Q: What does r2SCAN + spin-orbit coupling give for Li2HgGeO4 (I-42m)?
A: The spin splitting ΔE_VB is 50 meV, the spin-splitting energy ΔE (CB) is 0.00 meV and the conduction-band spin-splitting coefficient α is 0.07 eV Å.

Q: What does r2SCAN + spin-orbit coupling give for PdSnS4 (P2/m)?
A: The spin splitting ΔE_VB is 0.00 meV, the coefficient α of the SOC-induced valence-band spin splitting is 0.00 eV Å, the spin-splitting energy ΔE (CB) is 0.00 meV and the conduction-band spin-splitting coefficient α is 0.00 eV Å.

Task: estimate the r2SCAN + spin-orbit coupling result for TlGaP2S7 (C2).
Answer: spin splitting ΔE_VB 5 meV, spin-splitting energy ΔE (CB) 10 meV and conduction-band spin-splitting coefficient α 0.17 eV Å

Q: What does r2SCAN + spin-orbit coupling give for C16H18Cl2N4 (P-1)?
A: The spin splitting ΔE_VB is 0.00 meV, the coefficient α of the SOC-induced valence-band spin splitting is 0.00 eV Å, the spin-splitting energy ΔE (CB) is 0.00 meV and the conduction-band spin-splitting coefficient α is 0.00 eV Å.

Task: estimate the r2SCAN + spin-orbit coupling result for Al₂F₁₂Pb₃ (No. 14).
Answer: spin splitting ΔE_VB 0.00 meV, coefficient α of the SOC-induced valence-band spin splitting 0.00 eV Å, spin-splitting energy ΔE (CB) 0.00 meV and conduction-band spin-splitting coefficient α 0.00 eV Å

Task: estimate the r2SCAN + spin-orbit coupling result for C15H18N2O4S (P-1).
Answer: spin splitting ΔE_VB 0.00 meV, coefficient α of the SOC-induced valence-band spin splitting 0.00 eV Å, spin-splitting energy ΔE (CB) 0.00 meV and conduction-band spin-splitting coefficient α 0.00 eV Å

Q: What does r2SCAN + spin-orbit coupling give for ordered In₀.₂₅Ga₁.₇₅O₃ (No. 2)?
A: The spin splitting ΔE_VB is 0.00 meV, the coefficient α of the SOC-induced valence-band spin splitting is 0.00 eV Å, the spin-splitting energy ΔE (CB) is 0.00 meV and the conduction-band spin-splitting coefficient α is 0.00 eV Å.

Task: estimate the r2SCAN + spin-orbit coupling result for C₁₂H₁₈ (No. 148).
Answer: spin splitting ΔE_VB 0.00 meV, coefficient α of the SOC-induced valence-band spin splitting 0.00 eV Å, spin-splitting energy ΔE (CB) 0.00 meV and conduction-band spin-splitting coefficient α 0.00 eV Å

Task: estimate the r2SCAN + spin-orbit coupling result for Tl2UTe2O8 (P-1).
Answer: spin splitting ΔE_VB 0.00 meV, coefficient α of the SOC-induced valence-band spin splitting 0.00 eV Å, spin-splitting energy ΔE (CB) 0.00 meV and conduction-band spin-splitting coefficient α 0.00 eV Å

Q: What does r2SCAN + spin-orbit coupling give for FrS₄Y (No. 125)?
A: The spin splitting ΔE_VB is 0.00 meV, the coefficient α of the SOC-induced valence-band spin splitting is 0.00 eV Å, the spin-splitting energy ΔE (CB) is 0.00 meV and the conduction-band spin-splitting coefficient α is 0.00 eV Å.

Q: What does r2SCAN + spin-orbit coupling give for AsFMgSr (No. 129)?
A: The spin splitting ΔE_VB is 0.00 meV, the coefficient α of the SOC-induced valence-band spin splitting is 0.00 eV Å, the spin-splitting energy ΔE (CB) is 0.00 meV and the conduction-band spin-splitting coefficient α is 0.00 eV Å.

Q: What does r2SCAN + spin-orbit coupling give for C₂H₃Cl₃ (No. 62)?
A: The spin splitting ΔE_VB is 0.00 meV, the coefficient α of the SOC-induced valence-band spin splitting is 0.00 eV Å, the spin-splitting energy ΔE (CB) is 0.00 meV and the conduction-band spin-splitting coefficient α is 0.00 eV Å.

Task: estimate the r2SCAN + spin-orbit coupling result for SrLaCoO4 (I4mm).
Answer: spin splitting ΔE_VB 9 meV and spin-splitting energy ΔE (CB) 0.00 meV

Q: What does r2SCAN + spin-orbit coupling give for N₂O₁₁Sr₂Ti₆ (No. 8)?
A: The spin splitting ΔE_VB is 4 meV and the spin-splitting energy ΔE (CB) is 0.00 meV.

Task: estimate the r2SCAN + spin-orbit coupling result for CsRbCaBr4 (I4mm).
Answer: spin splitting ΔE_VB 0.00 meV and spin-splitting energy ΔE (CB) 0.00 meV

Task: estimate the r2SCAN + spin-orbit coupling result for IO₂Pa (No. 63).
Answer: spin splitting ΔE_VB 0.00 meV, coefficient α of the SOC-induced valence-band spin splitting 0.00 eV Å, spin-splitting energy ΔE (CB) 0.00 meV and conduction-band spin-splitting coefficient α 0.00 eV Å

Q: What does r2SCAN + spin-orbit coupling give for KAg2AsSe3S (Cm)?
A: The spin splitting ΔE_VB is 4 meV, the coefficient α of the SOC-induced valence-band spin splitting is 0.15 eV Å, the spin-splitting energy ΔE (CB) is 0.00 meV and the conduction-band spin-splitting coefficient α is 0.12 eV Å.

Task: estimate the r2SCAN + spin-orbit coupling result for molybdomenite (O₃PbSe).
Answer: spin splitting ΔE_VB 0.00 meV, coefficient α of the SOC-induced valence-band spin splitting 0.00 eV Å, spin-splitting energy ΔE (CB) 0.00 meV and conduction-band spin-splitting coefficient α 0.00 eV Å

Q: What does r2SCAN + spin-orbit coupling give for ordered Mg₀.₅Cd₀.₅S (No. 1)?
A: The spin splitting ΔE_VB is 15 meV, the coefficient α of the SOC-induced valence-band spin splitting is 0.15 eV Å and the spin-splitting energy ΔE (CB) is 0.00 meV.

Q: What does r2SCAN + spin-orbit coupling give for AgCuS₃Zr (No. 62)?
A: The spin splitting ΔE_VB is 0.00 meV, the coefficient α of the SOC-induced valence-band spin splitting is 0.00 eV Å, the spin-splitting energy ΔE (CB) is 0.00 meV and the conduction-band spin-splitting coefficient α is 0.00 eV Å.

Q: What does r2SCAN + spin-orbit coupling give for In₂Mg₂Te₅ (No. 164)?
A: The spin splitting ΔE_VB is 0.00 meV, the coefficient α of the SOC-induced valence-band spin splitting is 0.00 eV Å, the spin-splitting energy ΔE (CB) is 0.00 meV and the conduction-band spin-splitting coefficient α is 0.00 eV Å.

Q: What does r2SCAN + spin-orbit coupling give for AgCl₄H₂Rb (No. 23)?
A: The spin splitting ΔE_VB is 0.00 meV, the coefficient α of the SOC-induced valence-band spin splitting is 0.07 eV Å and the spin-splitting energy ΔE (CB) is 0.00 meV.

Task: estimate the r2SCAN + spin-orbit coupling result for AuRbSe₃Th (No. 63).
Answer: spin splitting ΔE_VB 0.00 meV, coefficient α of the SOC-induced valence-band spin splitting 0.00 eV Å, spin-splitting energy ΔE (CB) 0.00 meV and conduction-band spin-splitting coefficient α 0.00 eV Å

Q: What does r2SCAN + spin-orbit coupling give for K₂S₃Tl₂ (No. 12)?
A: The spin splitting ΔE_VB is 0.00 meV, the coefficient α of the SOC-induced valence-band spin splitting is 0.00 eV Å, the spin-splitting energy ΔE (CB) is 0.00 meV and the conduction-band spin-splitting coefficient α is 0.00 eV Å.